DFT results

Calculations on Li2Cu2NpTe4 [C2/m] with r2SCAN+rVV10 yield a magnitude of the Np spin magnetic moment with spin-orbit coupling of 3.38 Bohr magnetons and a net spin magnetic moment including spin–orbit interaction of 3.18 μB per formula unit.
With r2SCAN+U, we obtain for Sr2CoTeO6 [P-1] a magnitude of the Co spin magnetic moment with spin-orbit coupling of 2.61 Bohr magnetons.
Calculations on Rb4LaNp3Se8 [R-3m] with r2SCAN+rVV10 yield a magnitude of the Np spin magnetic moment with spin-orbit coupling of 3.63 Bohr magnetons and a net spin magnetic moment including spin–orbit interaction of 11.64 μB per formula unit.
Calculations on CuZnPtO4 [Imma] with r2SCAN meta-GGA yield a magnitude of the Cu spin magnetic moment with spin-orbit coupling of 0.65 Bohr magnetons.
With r2SCAN meta-GGA, we obtain for Ba2PuO3N [Immm] a magnitude of the Pu spin magnetic moment with spin-orbit coupling of 2.62 Bohr magnetons.
With r2SCAN+rVV10, we obtain for Rb2CoPt2S4 [C2/m] a magnitude of the Co spin magnetic moment with spin-orbit coupling of 1.03 Bohr magnetons.
With r2SCAN meta-GGA, we obtain for Li2ReF6 [P42/mnm] a magnitude of the Re spin magnetic moment with spin-orbit coupling of 1.46 Bohr magnetons.
With r2SCAN meta-GGA, we obtain for Fe2Ru3Ir7 [Fmmm] a magnitude of the Fe spin magnetic moment with spin-orbit coupling of 3.15 Bohr magnetons.
Calculations on RbTl2MnBr6 [P1] with r2SCAN+U+rVV10 yield a magnitude of the Mn spin magnetic moment with spin-orbit coupling of 4.02 Bohr magnetons and a net spin magnetic moment including spin–orbit interaction of 4.01 μB per formula unit.
With r2SCAN+U+rVV10, we obtain for Tl2CuCrBr6 [Fm-3m] a magnitude of the Cr spin magnetic moment with spin-orbit coupling of 3.10 Bohr magnetons.
Calculations on AcCrPoO6 [P-31c] with r2SCAN meta-GGA yield a magnitude of the Cr spin magnetic moment with spin-orbit coupling of 2.17 Bohr magnetons.
With r2SCAN+rVV10, we obtain for CuCrSnTe4 [Imma] a magnitude of the Cr spin magnetic moment with spin-orbit coupling of 3.13 Bohr magnetons.
With r2SCAN meta-GGA, we obtain for MnNiRhSn [I-4m2] a magnitude of the Mn spin magnetic moment with spin-orbit coupling of 3.91 Bohr magnetons, a magnitude of the Ni spin magnetic moment with spin-orbit coupling of 0.55 Bohr magnetons, a magnitude of the Rh spin magnetic moment with spin-orbit coupling of 0.36 Bohr magnetons and a net spin magnetic moment including spin–orbit interaction of 4.78 μB per formula unit.
Calculations on MnPd12Au3 [P4/mmm] with r2SCAN meta-GGA yield a magnitude of the Mn spin magnetic moment with spin-orbit coupling of 4.18 Bohr magnetons and a net spin magnetic moment including spin–orbit interaction of 6.60 μB per formula unit.
Calculations on NiRhPt14 [Amm2] with r2SCAN meta-GGA yield a magnitude of the Ni spin magnetic moment with spin-orbit coupling of 1.16 Bohr magnetons, a magnitude of the Rh spin magnetic moment with spin-orbit coupling of 0.79 Bohr magnetons, a magnitude of the Pt spin magnetic moment with spin-orbit coupling of 0.20 Bohr magnetons and a net spin magnetic moment including spin–orbit interaction of 4.52 μB per formula unit.
With r2SCAN+rVV10, we obtain for Ba2ScUS6 [P21/c] a magnitude of the U spin magnetic moment with spin-orbit coupling of 1.05 Bohr magnetons.
Calculations on TaVO4 [C2/m] with r2SCAN+U yield a magnitude of the V spin magnetic moment with spin-orbit coupling of 1.47 Bohr magnetons.
With r2SCAN meta-GGA, we obtain for Sr2NiPt4Sn3 [P-4m2] a magnitude of the Ni spin magnetic moment with spin-orbit coupling of 0.81 Bohr magnetons.
Calculations on Cr2Ti3Sb(PO4)6 [P1] with r2SCAN+U yield a magnitude of the Cr spin magnetic moment with spin-orbit coupling of 3.19 Bohr magnetons and a net spin magnetic moment including spin–orbit interaction of 7.00 μB per formula unit.
Calculations on K3Pu2ZrSe6 [C2/m] with r2SCAN+rVV10 yield a magnitude of the Pu spin magnetic moment with spin-orbit coupling of 4.78 Bohr magnetons, a magnitude of the Zr spin magnetic moment with spin-orbit coupling of 0.30 Bohr magnetons and a net spin magnetic moment including spin–orbit interaction of 10.68 μB per formula unit.
Calculations on KUTiTe5 [Pmma] with r2SCAN+rVV10 yield a magnitude of the U spin magnetic moment with spin-orbit coupling of 2.04 Bohr magnetons and a magnitude of the Ti spin magnetic moment with spin-orbit coupling of 0.31 Bohr magnetons.
With r2SCAN+U, we obtain for CoSn(SO4)2 [P-1] a magnitude of the Co spin magnetic moment with spin-orbit coupling of 2.62 Bohr magnetons.
With r2SCAN meta-GGA, we obtain for Sc3ZrIr4 [R-3m] a magnitude of the Ir spin magnetic moment with spin-orbit coupling of 0.23 Bohr magnetons and a net spin magnetic moment including spin–orbit interaction of 0.70 μB per formula unit.
Calculations on Cs2Cu3SnF12 [R-3m] with r2SCAN meta-GGA yield a magnitude of the Cu spin magnetic moment with spin-orbit coupling of 0.75 Bohr magnetons and a net spin magnetic moment including spin–orbit interaction of 1.00 μB per formula unit.